Calculated properties

a free-standing (001) film of 2 cation layers cut from polar orthorhombic (Pca21) HfO2, polar axis c, in-plane lattice relaxed, with areas as cut, bare, faces named by its polarization as cut
functional: r²SCAN+rVV10
remark: not checked against measurements; the film left that phase as it relaxed, and what it became depends on the search
lower principal in-plane strain from the bulk's lattice (positive if tensile): -10.46 %
higher principal in-plane strain from the bulk's lattice (positive if tensile): 8.26 %
energy gained by relaxing the in-plane lattice: 511.7 meV per cation

free-standing ZrO2 slab (parent phase: non-polar orthorhombic Pbcn, orientation: (100), cation layers: 6), bare slab, lateral cell dimensions optimized, areas based on the original cut, indices in the 5.0 × 5.6 × 5.2 Å basis
functional: r²SCAN+rVV10
remark: not checked against measurements; the Pbcn crystal isn't quite a minimum; the film left that phase as it relaxed, and what it became depends on the search
lower principal in-plane strain from the bulk's lattice (positive if tensile): -7.70 %
higher principal in-plane strain from the bulk's lattice (positive if tensile): -1.42 %
energy gained by relaxing the in-plane lattice: 189.1 meV per cation

isolated slab with 5 metal-atom layers built from bulk P42/nmc Hf0.5Zr0.5O2 in the (101) orientation, indexed on a 3.6 × 3.6 × 5.2 Å cell, Hf and Zr in alternate planes, in-plane lattice relaxed, with areas as cut, bare
functional: r²SCAN+rVV10
remark: not checked against measurements
lower principal in-plane strain from the bulk's lattice (positive if tensile): -3.83 %
higher principal in-plane strain from the bulk's lattice (positive if tensile): -2.55 %
energy gained by relaxing the in-plane lattice: 45.6 meV per cation